DFT results

| crystal | space group | functional | Re ε_r at 633 nm wavelength | absorptive part ε_2 of the complex permittivity for 633 nm light |
|---|---|---|---|---|
| Ca₄LaSe₈Y₃ | R-3m | r²SCAN+rVV10 | 0.59 | 1.9 |